{"compound": "Al2GaP2As", "space_group": "Imm2, No. 44", "system": "(010) surface plane, 11.7 Å thin film", "method": "DFT (PBE)", "remark": "doubtful: it includes the strain energy of another functional's geometry", "surface energy [J/m2]": 0.93}
{"compound": "CdTe", "system": "(110) surface plane, 4.7 Å thin film", "method": "revPBE", "remark": "doubtful: it includes the strain energy of another functional's geometry", "surface energy [J/m2]": 0.16}
{"compound": "Cu2Zn", "space_group": "I4/mmm, No. 139", "system": "(100) surface plane, 5.3 Å thin film", "method": "PET-OMat-S (machine-learned potential)", "surface energy [J/m2]": 1.37}
{"compound": "Sn4C3Ge", "space_group": "R3m, No. 160", "system": "(11-20) surface plane, 9.4 Å thin film", "method": "DFT (PBE)", "surface energy [J/m2]": 0.87}
{"compound": "orthorhombic perovskite SrSnO3", "space_group": "Pnma, No. 62", "system": "(001) surface plane, 8.7 Å thin film", "method": "DFT (PBE)", "surface energy [J/m2]": 1.07}
{"compound": "Ti2AlC MAX phase", "space_group": "P63/mmc", "system": "(11-20) surface, 4.6 Å film", "method": "PET-OMAD-S (machine-learned potential)", "surface energy [J/m2]": 2.60}
{"compound": "Ni", "system": "(111) surface plane, 17.8 Å thin film", "method": "EAM (force field)", "surface energy [J/m2]": 1.44, "lab value": "Ni (Fm-3m): mean surface energy 2.3 J/m²"}
{"compound": "CuAl", "space_group": "P4/mmm", "system": "(110) surface, 4.1 Å film", "method": "RPBE+D3", "remark": "doubtful: it includes the strain energy of another functional's geometry", "surface energy [J/m2]": 1.61}